W3SnSe4Te4 [Pmm2] by rVV10 => compression modulus 37 GPa
BaCaAg2AsP [C2/m] by M05-2X => theoretical smallest direct gap 2.583 eV